DFT results

When W2TeSe3 (P63/mmc, no. 194) is calculated with G0W0@r2SCAN (with r2SCAN's spin-orbit coupling added), the calculated least direct gap by G0W0 with spin-orbit coupling is 1.31 eV and the calculated excess of the least direct gap over the band gap by G0W0 with spin-orbit coupling is 0.05 eV. We ran G0W0@r2SCAN (with r2SCAN's spin-orbit coupling added) on Cd3Sn2TeI6Br2 (P-3m1) and found that its calculated least direct gap by G0W0 with spin-orbit coupling is 1.20 eV and its calculated excess of the least direct gap over the band gap by G0W0 with spin-orbit coupling is 0.00 eV. When PbAg2O2 (C2/c, no. 15) is calculated with G0W0@r2SCAN (with r2SCAN's spin-orbit coupling added), the calculated least direct gap by G0W0 with spin-orbit coupling is 2.44 eV and the calculated excess of the least direct gap over the band gap by G0W0 with spin-orbit coupling is 0.39 eV. We ran G0W0@r2SCAN (with r2SCAN's spin-orbit coupling added) on HgBa2Te2 (P4/nmm, no. 129) and found that its calculated least direct gap by G0W0 with spin-orbit coupling is 2.09 eV and its calculated excess of the least direct gap over the band gap by G0W0 with spin-orbit coupling is 0.34 eV. We ran G0W0@r2SCAN on MgNa2O2 (Ibam, no. 72) and found that its calculated least direct gap by G0W0 with spin-orbit coupling is 5.49 eV and its calculated excess of the least direct gap over the band gap by G0W0 with spin-orbit coupling is 0.10 eV. When AlLaCaO4 (I4mm, no. 107) is calculated with G0W0@r2SCAN (with r2SCAN's spin-orbit coupling added), the calculated least direct gap by G0W0 with spin-orbit coupling is 5.85 eV and the calculated excess of the least direct gap over the band gap by G0W0 with spin-orbit coupling is 0.39 eV. When W2ZrO8 (P213, no. 198) is calculated with G0W0@r2SCAN (with r2SCAN's spin-orbit coupling added), the calculated least direct gap by G0W0 with spin-orbit coupling is 6.06 eV and the calculated excess of the least direct gap over the band gap by G0W0 with spin-orbit coupling is 0.09 eV. When BeZnO2 (Pca21, no. 29) is calculated with G0W0@r2SCAN (with r2SCAN's spin-orbit coupling added), the calculated least direct gap by G0W0 with spin-orbit coupling is 5.56 eV and the calculated excess of the least direct gap over the band gap by G0W0 with spin-orbit coupling is 0.00 eV. We ran G0W0@r2SCAN (with r2SCAN's spin-orbit coupling added) on Hg2Ba9Te9 (I4/mmm, no. 139) and found that its calculated least direct gap by G0W0 with spin-orbit coupling is 2.20 eV and its calculated excess of the least direct gap over the band gap by G0W0 with spin-orbit coupling is 0.30 eV. We ran G0W0@r2SCAN (with r2SCAN's spin-orbit coupling added) on MoK2TeF12 (P1, no. 1) and found that its calculated least direct gap by G0W0 with spin-orbit coupling is 5.37 eV and its calculated excess of the least direct gap over the band gap by G0W0 with spin-orbit coupling is 0.03 eV. When Zn2CdMg3As4 (P42mc, no. 105) is calculated with G0W0@r2SCAN (with r2SCAN's spin-orbit coupling added), the calculated least direct gap by G0W0 with spin-orbit coupling is 1.03 eV and the calculated excess of the least direct gap over the band gap by G0W0 with spin-orbit coupling is 0.00 eV. When ZnOHCl (P63mc, no. 186) is calculated with G0W0@r2SCAN (with r2SCAN's spin-orbit coupling added), the calculated least direct gap by G0W0 with spin-orbit coupling is 5.49 eV and the calculated excess of the least direct gap over the band gap by G0W0 with spin-orbit coupling is 0.00 eV. We ran G0W0@r2SCAN (with r2SCAN's spin-orbit coupling added) on W2SiS6 (P2) and found that its calculated least direct gap by G0W0 with spin-orbit coupling is 2.14 eV and its calculated excess of the least direct gap over the band gap by G0W0 with spin-orbit coupling is 0.00 eV. We ran G0W0@r2SCAN (with r2SCAN's spin-orbit coupling added) on GaZn2GeSiAs5 (C2221, no. 20) and found that its calculated least direct gap by G0W0 with spin-orbit coupling is 1.50 eV and its calculated excess of the least direct gap over the band gap by G0W0 with spin-orbit coupling is 0.00 eV. We ran G0W0@r2SCAN (with r2SCAN's spin-orbit coupling added) on Ag2Hg2SiSe3S2 (C2) and found that its calculated least direct gap by G0W0 with spin-orbit coupling is 1.36 eV and its calculated excess of the least direct gap over the band gap by G0W0 with spin-orbit coupling is 0.07 eV. We ran G0W0@r2SCAN (with r2SCAN's spin-orbit coupling added) on Zn2MgS3 (Cmc21, no. 36) and found that its calculated least direct gap by G0W0 with spin-orbit coupling is 4.32 eV and its calculated excess of the least direct gap over the band gap by G0W0 with spin-orbit coupling is 0.00 eV.